Compound  Symmetry  Functional  Result
CuAsP  P2_1/c, monoclinic  r2SCAN meta-GGA  electron mass 6° off the ab-plane normal 0.37 m_e; electron effective mass m_e* along the b direction 0.47 m_e; electron effective mass at 6° from the a axis 0.56 m_e
K2MoH7  C2/c, monoclinic  r2SCAN meta-GGA  energy above hull (E_hull) 4 meV atom⁻¹; cohesive energy 2.57 eV/atom; density 2.74 g/cc
bismuth dioxide  I4/m, tetragonal  r2SCAN meta-GGA  R(450 nm) 13 %; R(550 nm) 14 %; R(633 nm) 11 %; R(650 nm) 10 %
FeAlF6  R-3, rhombohedral  r2SCAN+U  net magnetization 0.00 μB per atom
Y5Cu4Au  P4/mmm, tetragonal  r2SCAN meta-GGA  mean Bader charge on yttrium atoms 1.55 e; mean Bader charge on copper atoms -1.50 e; mean Bader charge on gold atoms -1.75 e
LaRhAu  P2_1/c, monoclinic  r2SCAN meta-GGA  unscreened Drude ħω_p 2.44 eV; lowest of the three principal unscreened plasma energies 2.04 eV; lowest-energy plasmon 11.71 eV; solar-weighted absorptance of an optically thick sample 47 %; luminous transmittance T_lum for a 10 nm thin film 22 %; width of the energy range where the principal components of Re ε differ in sign 0.00 eV
La6Fe  Pnma, orthorhombic  r2SCAN meta-GGA  main component V_zz of the EFG tensor at Fe 1.51 ×10²¹ V/m²; iron electric field gradient (EFG) asymmetry parameter 0.88
CaLa3Pd8  R3m, rhombohedral  r2SCAN meta-GGA  nearest-neighbour Pd–Pd distance 2.74 angstrom; La–Pd nearest-neighbor distance 3.16 angstrom; Ca–Pd nearest-neighbor distance 3.19 angstrom
Ag2AuSbS4  Pmn2_1, orthorhombic  r2SCAN meta-GGA  electron density-of-states effective mass 0.36 m_e; effective density of states in the conduction band at 300 K 5.4e+18 cm^-3; gap to the next-higher conduction band 0.16 eV; hole mass 1.2 m_e; valence-band density-of-states effective mass 3.1 m_e; effective valence band density of states (300 K) 1.3e+20 cm^-3
Tb2CuGe6  Amm2, orthorhombic  r2SCAN meta-GGA  real part of the dielectric function at 633 nm -5.4; imaginary part of the dielectric function at 633 nm 24
C10H18N2O8Zn  P2_1/c, monoclinic  r2SCAN+rVV10  rate of change of the band gap with pressure -23.8 meV/GPa; calculated band-gap deformation potential dE_g/d ln V 0.45 eV; calculated V(∂E_g^dir/∂V) 0.55 eV; inverse volume compressibility 19.0 GPa
PdNpBr6  C2/m  r2SCAN+rVV10 shifted to the HSE06 gap  calculated energy difference ΔE (absorption onset minus band gap) 0.22 eV; direct absorption edge (α = 10 μm⁻¹) 2.63 eV; α_direct at λ = 589 nm 0.00 per μm; ideal solar cell efficiency for a 0.5 μm thick absorber with direct absorption only 14.0 %